DFT results

CuPN2 [I-42d], +1.6% biaxial strain in the (100) plane, other dimensions held by r2SCAN → theoretical VBM–CBM gap 2.17 eV
hexagonal FeSn<sub>8</sub> [P-62m] by SG4 → average DOS within approximately ±0.2 eV of the Fermi level 0.636 states/eV per atom